Computed values

| Crystal | Symmetry | Case | measured | Functional | Remark | Result |
|---|---|---|---|---|---|---|
| SbScSnTe4 | - | 2D sheet | - | PBE | doubtful | conduction band minimum below the vacuum level 3.69 eV |
| TaPbSe2 (tantalum lead selenide) | P-6m2, No. 187 | (11-20) slab, thickness t = 6.8 Å | - | PBE | - | work function φ 4.18 eV |
| ordered In0.875Al0.125P0.25As0.75 | Pm, No. 6 | - | - | PBE+D3(BJ) | - | ΔE_f -0.21 eV per atom |
| NbWMo2Te8 (niobium tungsten molybdenum telluride) | P-6m2, No. 187 | - | - | rVV10 | - | atomic volume 27.0 Å3/atom |
| wurtzite MgTe | - | (11-20) slab, thickness t = 4.6 Å | - | LDA | doubtful: it includes the strain energy of another functional's geometry | surface formation energy 0.40 J/m² |
| PdNiSi2 (palladium nickel silicide) | P2_1, No. 4 | (100) slab, thickness t = 9.0 Å | - | PBE | doubtful: it includes the strain energy of another functional's geometry | surface formation energy 0.76 J/m² |
| Y-V-Ru compound YVRu2 | P4/mmm, No. 123 | - | - | SevenNet-0 (machine-learned potential) | - | bulk modulus B 170 GPa |
| ordered Ga0.5Al0.5Sb | Cm, No. 8 | - | - | PBE | - | atomic volume 30.1 Å3/atom |
| Ta2O5 (tantalum oxide) | Cmmm, No. 65 | (010) slab, thickness t = 6.6 Å | - | PBE | - | mean distance to the closest neighbouring atom 1.941 angstrom; film thickness (nucleus to nucleus) 4.547 angstrom; minimum interatomic distance 1.892 angstrom |
| AgTa2Sb3 (silver tantalum antimonide) | P-4m2, No. 115 | neutral vacant antimony site (8-fold site), 24 atoms per supercell | - | PBE | - | density of states N(E) averaged over approximately E_F ± 0.4 eV 0.650 states/eV per atom |
| AgCuS (silver copper sulfide) | Cmcm, No. 63 | cobalt incorporated on the copper sublattice, +1.5% biaxial strain in the (001) plane, 1/8 doping | - | PBE | - | net spin magnetization integrated over the cell 1.998 μ_B; maximum local spin moment 1.694 μ_B |
| Co | Fm-3m, No. 225 | - | saturation moment per atom = 1.7 μB (fcc, approximate value) | PBE | - | magnetization M 1.65 μB/atom |